Within r2SCAN+rVV10, Ba/Ta co-substituted HfO2 (monoclinic, P21/c) with cation fractions of 3.12% and 6.25%, respectively (zero stress, one Hf29Ta2BaO64 special quasirandom structure (SQS)) is found to have a monoclinic angle of 98.9 degrees and a volume per cation site of 34.51 Å³.